DFT results

Sc-doped, O-deficient tetragonal Hf0.25Zr0.75O2 (P42/nmc) with Sc on 12.5% of cation sites and compensating vacancies on 3.12% of O sites, 0 GPa, Zr21Hf7Sc4O62 quasirandom supercell, single configuration
functional: GGA-PBEsol
remark: not checked against measurements
calculated band gap Eg (counting any defect levels): 3.97 eV

a parallel bilayer of GaSe-type AlSe on HfSe2 in AbC AbbA stacking, sites lettered from the bottom, anions in capitals, strained to a common lattice
functional: HSE06 on r2SCAN+rVV10 geometries
remark: not checked against measurements
calculated band gap Eg: 1.27 eV

polar orthorhombic (Pca21) HfO2 with Sc on 6.25% of the cation sites and compensating vacancies on 1.56% of the O sites, (001) film at -2% biaxial strain, one quasi-random Hf30Sc2O63 cell, lowest unconstrained path found for polarization reversal in 32 formula units
functional: HSE06 on r2SCAN+rVV10 geometries
calculated band gap Eg (at the transition state): 5.21 eV

polar o-HfO2 co-doped on the cation sublattice with Y (3.12%) and V (3.12%), 0 GPa, Hf30YVO64 quasirandom supercell, single configuration
functional: HSE06 on r2SCAN+rVV10 geometries
remark: not checked against measurements
calculated band gap Eg (counting any defect levels): 3.04 eV

Ce-substituted perovskite BaTiO3 (1 Ce on Ti sites per 8 formula units), unstressed R3m structure
functional: DD-PBE0 on r2SCAN+rVV10 geometries
remark: not checked against measurements
calculated band gap Eg: 4.08 eV

layered hexagonal (held flat) ZnO with Na on 16.7% of the cation sites and In on 16.7% of the cation sites, stress-free, one quasi-random Zn32Na8In8O48 cell
functional: GGA-PBEsol
remark: the same calculation in HSE06 missed its lab check
calculated band gap Eg (counting any defect levels): 0.29 eV

wurtzite GaN with Lu on 33.3% of the cation sites, (0001) film at +2% biaxial strain, one quasi-random Ga32Lu16N48 cell
functional: LDA
remark: the same calculation in HSE06 missed its lab check
calculated band gap Eg (counting any defect levels): 1.89 eV

perovskite-phase LaLuO3, (110) film, -2% biaxial epitaxial strain, Pnma
functional: HSE06 on r2SCAN+rVV10 geometries
remark: not checked against measurements; 4f levels left out
calculated band gap Eg: 6.54 eV

polar orthorhombic Hf0.75Zr0.25O2 (space group 29) with a cation-site Ti fraction of 3.12%, 0 GPa, Hf23Zr8TiO64 quasirandom supercell, single configuration
functional: GGA-PBEsol
remark: not checked against measurements
calculated band gap Eg (counting any defect levels): 3.00 eV

rock salt Zn0.67Mg0.33O with Ti on 4.17% of the cation sites and compensating vacancies on 4.17% of the cation sites, stress-free, one quasi-random Zn28Mg16Ti2O48 cell
functional: HSE06 on r2SCAN+rVV10 geometries
remark: this method missed its lab check
calculated band gap Eg (counting any defect levels): 3.74 eV

Ruddlesden-Popper Sr4Ti3O10 with 4 Ba for Sr in 2 formula units, lowest arrangement found, stress-free, space group I4/mmm
functional: LDA
remark: not checked against measurements
calculated band gap Eg: 1.79 eV

Mg-substituted ZnS in the rocksalt structure (Mg cation-site fraction 50%), 0 GPa, Zn24Mg24S48 quasirandom supercell, single configuration
functional: HSE06 on r2SCAN+rVV10 geometries
remark: this method missed its lab check
calculated band gap Eg (counting any defect levels): 1.79 eV

yttrium-doped Hf0.75Zr0.25O2 in the polar Pca2_1 phase, Y on 12.5% of cation sites with compensating V_O on 3.12% of O sites, 0 GPa, Hf21Zr7Y4O62 quasirandom supercell, single configuration
functional: HSE06 on r2SCAN+rVV10 geometries
remark: not checked against measurements
calculated band gap Eg (counting any defect levels): 5.39 eV

rock-salt MgO with 1 Ti on Mg sites and 1 Mg vacancy in a 16-formula-unit supercell, lowest-energy arrangement identified, zero stress, space group I4/mmm
functional: HSE06 on r2SCAN+rVV10 geometries
remark: not checked against measurements
calculated band gap Eg: 5.01 eV

Si,Ce co-doped antipolar orthorhombic Pbca HfO2 with 3.12% Si and 3.12% Ce on the cation sites, 0 GPa, Hf30SiCeO64 quasirandom supercell, single configuration
functional: GGA-PBEsol
remark: not checked against measurements
calculated band gap Eg (counting any defect levels): 2.08 eV

polar orthorhombic (Pca21) Hf0.5Zr0.5O2 with Ti on 12.5% of the cation sites, clamped to the polar phase's (111) plane at 0% biaxial strain, in its own lowest orientation, one quasi-random Hf14Zr14Ti4O64 cell
functional: GGA-PBEsol
remark: not checked against measurements
calculated band gap Eg (counting any defect levels): 2.95 eV

antipolar orthorhombic (Pbca) HfO2 with Er on 6.25% of the cation sites and compensating vacancies on 1.56% of the O sites, clamped to the polar phase's (111) plane at +2% biaxial strain, in its own lowest orientation, one quasi-random Hf30Er2O63 cell
functional: r²SCAN
remark: not checked against measurements; 4f levels left out
calculated band gap Eg (counting any defect levels): 4.53 eV

layered hexagonal (held flat) Al0.75Sc0.25N with Mg on 4.17% of the cation sites and Si on 4.17% of the cation sites, stress-free, one quasi-random Al32Sc12Si2Mg2N48 cell
functional: LDA
remark: the same calculation in HSE06 missed its lab check
calculated band gap Eg (counting any defect levels): 1.85 eV

sub-stoichiometric tetragonal Hf0.5Zr0.5O2 (P42/nmc) with 3.12% uncompensated vacancies on O sites, coherent with the (001) plane of the polar phase at -2% biaxial strain, in its own most stable orientation, one SQS supercell (Hf16Zr16O62)
functional: r2SCAN+rVV10
remark: not checked against measurements
calculated band gap Eg (counting any defect levels): 1.32 eV

Y,Nb co-doped antipolar orthorhombic Pbca HfO2 with 6.25% Y and 6.25% Nb on the cation sites, coherent with the (001) plane of the polar phase at +2% biaxial strain, in its own most stable orientation, one SQS supercell (Hf28Y2Nb2O64)
functional: HSE06 on r2SCAN+rVV10 geometries
remark: not checked against measurements
calculated band gap Eg (counting any defect levels): 4.58 eV

planar-constrained hexagonal h-AlN with 8.33% of the cations replaced by Zn and 8.33% by Zr, in-plane cell vectors of the wurtzite phase's (0001) plane scaled by -1% biaxial strain, one special quasi-random Al40Zn4Zr4N48 cell
functional: HSE06 on r2SCAN+rVV10 geometries
remark: this method missed its lab check
calculated band gap Eg (counting any defect levels): 2.93 eV

a bilayer of SnSSe (S-Sn-Se from the bottom) on HfSe2 in AbC AcB stacking, sites lettered from the bottom, anions in capitals, strained to a common lattice
functional: rev-vdW-DF2 with spin-orbit coupling
remark: not checked against measurements; rough, as the gap is nearly or fully closed
calculated band gap Eg: 0.01 eV

monolayer boron phosphide on a polar monolayer of CuInP2Se6, 2×2 on 1×1 cells, the polar layer strained to fit, the polar layer's dipole away from boron phosphide, which lies on its side without the Cu
functional: HSE06 on r2SCAN+rVV10 geometries
remark: not checked against measurements
calculated band gap Eg: 1.19 eV

HfSSe-GaSe heterobilayer in AbbA BcA stacking with HfSSe uppermost, its Se atoms at the interface, Hf in the middle and S outermost, stacking listed bottom to top, anions in uppercase, layers strained to a common in-plane lattice constant
functional: HSE06 on r2SCAN+rVV10 geometries
remark: not checked against measurements
calculated band gap Eg: 1.43 eV

rock-salt AlN co-doped with 4.17 at.% B and 4.17 at.% La (cation basis), 0 GPa, Al44B2La2N48 quasirandom supercell, single configuration
functional: HSE06 on r2SCAN+rVV10 geometries
remark: this method missed its lab check
calculated band gap Eg (counting any defect levels): 4.71 eV

perovskite SrZrO3 with 1 Bi for Sr and 1 Na for Sr in 8 formula units, lowest arrangement found, stress-free, space group P1
functional: DD-PBE0 on r2SCAN+rVV10 geometries
remark: not checked against measurements; functionals give different space groups
calculated band gap Eg: 5.35 eV

orthorhombic antipolar ZrO2 (space group No. 61, Pbca) containing lanthanum on 12.5% of its cation sites and charge-balancing oxygen vacancies on 3.12% of its O sites, coherent with the (001) plane of the polar phase at +2% biaxial strain, in its own most stable orientation, one SQS supercell (Zr28La4O62)
functional: HSE06 on r2SCAN+rVV10 geometries
remark: not checked against measurements
calculated band gap Eg (counting any defect levels): 5.26 eV

Si-doped layered hexagonal Al0.75Sc0.25N with charge-compensating cation vacancies (Si on 6.25%, vacancies on 2.08% of cation sites), layers held flat, in-plane cell vectors of the wurtzite phase's (0001) plane scaled by +3% biaxial strain, one special quasi-random Al32Sc12Si3N48 cell
functional: r²SCAN
remark: the same calculation in HSE06 missed its lab check
calculated band gap Eg (counting any defect levels): 2.25 eV

scandium-doped Hf0.25Zr0.75O2 in the polar Pca2_1 phase, Sc on 6.25% of cation sites with compensating V_O on 1.56% of O sites, 0 GPa, one Zr23Hf7Sc2O63 quasirandom supercell, spatially uniform +P to −P switching, tetragonal pathway
functional: HSE06 on r2SCAN+rVV10 geometries
calculated band gap Eg (at the transition state): 5.47 eV

Ho-doped monoclinic HfO2 (P21/c) with Ho on 12.5% of cation sites and charge-compensating vacancies on 3.12% of O sites, 0 GPa, Hf28Ho4O62 quasirandom supercell, single configuration
functional: HSE06 on r2SCAN+rVV10 geometries
remark: not checked against measurements; 4f levels left out
calculated band gap Eg (counting any defect levels): 5.29 eV

monolayer CdCl2 on monolayer GaSe in antiparallel AbbA CbA stacking, stacking listed bottom to top, anions in uppercase, layers strained to a common in-plane lattice constant
functional: HSE06 on r2SCAN+rVV10 geometries
remark: not checked against measurements
calculated band gap Eg: 2.64 eV

Al0.67Sc0.33N:Hf,C (rock salt, Hf cation fraction 4.17%, C anion fraction 4.17%), 0 GPa, Al30Sc16Hf2C2N46 quasirandom supercell, single configuration
functional: HSE06 on r2SCAN+rVV10 geometries
remark: this method missed its lab check
calculated band gap Eg (counting any defect levels): 2.05 eV